{"formula": "ordered Hf0.5Ti0.5C(11-20) slab", "sg": "R-3m, no. 166", "case": "6.3 Å film", "xc": "LDA", "work function Φ [eV]": 3.66}